Computed values

Calculations on alpha-trilithium borate with r2SCAN meta-GGA yield an electron density of states mass of 0.73 m_e, an effective density of conduction states at 300 K of 1.6e+19 per cm³, a distance to the next conduction band of 0.70 eV, a hole mass of 4.6 m_e, a hole density of states mass of 6.6 m_e and an effective density of valence states at 300 K of 4.2e+20 per cm³.
Calculations on C<sub>18</sub>H<sub>16</sub>N<sub>2</sub>S<sub>2</sub> [P2<sub>1</sub>/c, No. 14] with r²SCAN+rVV10 yield an electron mass (along b) of 2.2 m_e, an electron mass (at 3° from a) of 5.5 m_e and an electron mass (at 3° from the normal to the ab plane) of 13 m_e.
With r2SCAN meta-GGA, we obtain for YScCu4 [Immm] a shear modulus of 21.8 GPa, a Young's modulus of 60.7 GPa, a Poisson ratio of 0.39, a density of 6.37 g/cm³, a hydrostatic bulk modulus of 89.0 GPa and a universal anisotropy index of 0.51.
With r2SCAN meta-GGA, we obtain for LaBiO2S [P3m1] a nearest neighbours (Bi–O) of 2.33 Å, a nearest neighbours (La–O) of 2.41 Å and a nearest neighbours (Bi–S) of 3.01 Å.
With r2SCAN meta-GGA, we obtain for Ac<sub>2</sub>TeSF<sub>2</sub> [P-3m1, No. 164] a formation energy of -3.32 eV/atom.
With r²SCAN+U, we obtain for Np<sub>4</sub>LiO<sub>12</sub> [P-1, No. 2] an energy above hull of 28 meV/atom and a density of 7.25 g/cm³.
With r2SCAN meta-GGA, we obtain for ZnIrCa [C2/m, No. 12] a mean interband ε2 from 800 to 2500 nm of 24.
Calculations on Ti2TeS6 [C2/m] with r²SCAN+rVV10 yield a hole mass (at 23° from the normal to the ab plane) of 0.43 m_e, a hole mass (along b) of 0.57 m_e and a hole mass (along [10−1]) of 2.5 m_e.
Calculations on Ru<sub>5</sub>Nb<sub>2</sub>Ge [Pbam, No. 55] with r2SCAN meta-GGA yield a wavelength (dip in reflectance) of 620 nm and a reflectance (dip in reflectance) of 56 %.
With r²SCAN+rVV10, we obtain for CuMn5Te8 [F-43m] an electrons per atom (filled shells, Te 5p) of 4.7 and a band centre from the Fermi level (filled shells, Te 5p) of -3.00 eV.
With r2SCAN meta-GGA, we obtain for CsGeB<sub>3</sub>O<sub>7</sub> [Pna2<sub>1</sub>, No. 33] a hole mass (along a) of 7.3 m_e, a hole mass (along b) of 9.2 m_e and a hole mass (along c) of 11 m_e.
Calculations on Nb3AsN [Cmcm] with r2SCAN meta-GGA yield a formation energy of -0.86 eV/atom.
With r2SCAN meta-GGA, we obtain for WYB<sub>4</sub> [Pbam, No. 55] a mean electron effective mass of 0.52 m_e.
Calculations on NaC10NF14 [P-1] with r²SCAN+rVV10 yield a bulk modulus of 16 GPa.
Calculations on VNp<sub>3</sub>Na<sub>4</sub>S<sub>8</sub> [R-3m, No. 166] with r2SCAN meta-GGA yield a mean Bader charge (Na) of 0.86 e, a mean Bader charge (Np) of 1.93 e, a mean Bader charge (V) of 1.34 e and a mean Bader charge (S) of -1.32 e.
With r2SCAN meta-GGA, we obtain for Nb<sub>4</sub>SrO<sub>6</sub> [P4/mmm, No. 123] an elastic constant (C11) of 460 GPa, an elastic constant (C12) of 95.8 GPa, an elastic constant (C13) of 96.1 GPa, an elastic constant (C33) of 375 GPa, an elastic constant (C44) of 88.2 GPa and an elastic constant (C66) of 109 GPa.